formula; space group; system; theory; remark; result
Ni(CH2CHCH2)2* → Ni(CH2CHCH2)(CH2CHCH)* + H* on Ni-precovered, Si-terminated NiSi2(111) (15.6 Ni/nm²); -; lateral cell area: 1.15 nm²; r2SCAN+rVV10//rev-vdW-DF2; "the same calculation in rev-vdW-DF2 missed its lab check on clean surfaces' barriers; the barrier may be too low, as DFT didn't follow the whole path; it binds differently on the clean surface"; ΔΔE_TS (covered − clean, each vs. gas phase) -0.52 eV
entrance-channel complex of the gas-phase W(CO)5 + H2S → WH(SH)(CO)5 oxidative addition; -; S = 0; PBE0-D3(BJ)//ωB97X-D3(BJ); not checked against measurements; relative enthalpy at 298 K (vs. separated reactants) -114.8 kJ mol⁻¹
amorphous multicomponent oxide with In, Ga and Zn cations in a mole ratio of 3:1:2; -; "O atom (bonded to 1 In, 1 Ga and 1 Zn; 2.84 Å from the defect) at an O vacancy holding one H (charge -1; as H on metal; the missing O was bonded to 1 In and 2 Zn; nearest metals Zn at 1.8 Å, Zn at 2.0 Å, In at 2.1 Å, In at 3.3 Å and Ga at 3.4 Å)"; HSE06 on r2SCAN geometries; "such values missed their lab check; a learned potential made the glass; it may ionize in a larger cell; metals trap two of the electrons, and in HSE06 such forms are almost never as stable as charge +1"; electric quadrupole coupling constant C_Q of the O-17 nucleus 4.40 MHz
cleavage of Si(OH)3-SiH2PH2 at its Si-Si bond by HF2⁻ in water, as a cluster model for phosphorus-doped silicon; -; microsolvated by 3 extra waters, 1 mol/L etchant, associative route; ωB97M-V/C-PCM//B3LYP-D4; "this method missed its lab check; the change with temperature is unreliable"; log10 k (Eyring, per bond, k in s⁻¹, 80 °C, 1 M etchant) 3.6
interstitial H atom in amorphous InGaSnZnO of composition In:Ga:Sn:Zn = 2:1:1:2; -; model 3 (145 atoms/cell); HSE06 (relaxed in HSE06); "a learned potential made the glass; not checked against measurements; the RPA puts such levels lower in energy"; "Ec − E(+1/-1) between the ground-state sites of the two charge states (q = -1: hydride only) -0.71 eV; energy separation EC − ET for the +1/-1 transition between the lowest-energy sites of the two charge states -0.29 eV"
bixbyite indium sesquioxide; -; bismuth at the indium position (BiIn), charge +1, spin 1/2, on the In site with 6 O at a mean 2.19 Å, about C2 symmetry, nucleus: In with 6 O at 2.15 to 2.20 Å, 3.89 Å from the atom with the most spin, mean of 2 alike; PBEsol on HSE06 geometries; -; "NQCC of ¹¹⁵In 148 MHz; net unpaired spin inside the atomic Voronoi polyhedron 0.002 electrons"
trimolybdenum silicide; Pm-3n; Cr3Si-type, (001)[010] shear, other stress components relaxed; DFT (r2SCAN); past the first instability in r2SCAN; lowest Christoffel eigenvalue ρv² over all propagation directions at 31.5% shear strain 19.1 GPa
gaseous Ru(CO)2(tBu-dad); -; name: dicarbonyl(1,4-di-tert-butyl-1,4-diazabutadiene)ruthenium; binary-encounter-Bethe (BEB) theory on G0W0 levels//ωB97X-D3(BJ); "not checked against measurements; a ground state's spin is unsure"; "maximum total EI cross section 45.6 Å²; electron impact energy at maximum σ_ion 76 eV"
elementary step SiH2Cl2* → SiHCl2* + H* on NiSi(111) (Ni/Si termination, PF3 precoverage 2.6 nm⁻²); -; lateral cell area: 1.16 nm²; harmonic transition-state theory on rev-vdW-DF2; "this method missed its lab check on clean surfaces' barriers; the barrier may be too high, as the path starts above the reactants' lowest state; the layer rearranges into a higher form than its reference, and a lower one may exist"; "200 °C forward rate constant, log10(k/s⁻¹) 5.3; 300 °C forward rate constant, log10(k/s⁻¹) 6.5; 400 °C forward rate constant, log10(k/s⁻¹) 7.4; log10 of the backward rate constant in site⁻¹ s⁻¹ at 300 °C and unit coverages -4.0; common logarithm of the reaction probability per surface collision from the gas phase at 300 °C, layer blocking not included -6.9"
pristine wurtzite ZnO(10-10); -; "surface Zn atom (bonded to 3 O, and to S of the adsorbate; 0.2 Å above the adsorbate-free surface's top heavy atom) beside reacted EtSH (split into C2H5S (on Zn) and H (on O)), surface coverage 0.75 nm⁻²"; PBEsol ΔSCF on r2SCAN+rVV10 geometries; "its lab check passed, but had no case like this; other products may be lower"; XPS chemical shift of Zn 2p3/2 from the substrate component -0.04 eV
hydroxylated m-HfO2(001) with 7.6 bridging OH/nm²; -; band of the O-H stretch of OH bonded to two Hf and Mo (one mode per cell) at the reacting site before the step O-H* + O-MoO2Cl* → (O)2MoO2* + HCl (earlier: MoO2Cl2 binds at O-H and loses Cl as HCl), A_cell = 1.1 nm²; r2SCAN+rVV10; such values missed their lab check in r2SCAN+rVV10; "band position (harmonic approximation) 3743 cm^-1; band position with Morse anharmonic correction 3554 cm^-1; harmonic vibrational frequency upon H-to-D isotopic substitution 2725 cm^-1"
decomposition of SiH3N(CH3)2* to N(CH3)2* + SiH3* on t-MoSi2(112) with Si termination and a precoverage of 19.4 Mo/nm²; -; lateral cell area: 1.24 nm²; harmonic transition-state theory on RPBE//rev-vdW-DF2; "the surface itself rearranges; the layer rearranges into a lower form than its reference; an adsorbed state may be short-lived; it may split as it lands; the barrier may be too high, as the path starts above the reactants' lowest state; the layer rearranges into a higher form than its reference, and a lower one may exist; may be too fast, as any rise to the separated fragments isn't counted"; "200 °C forward rate constant, log10(k/s⁻¹) -3.2; 300 °C forward rate constant, log10(k/s⁻¹) -0.4; 400 °C forward rate constant, log10(k/s⁻¹) 1.6"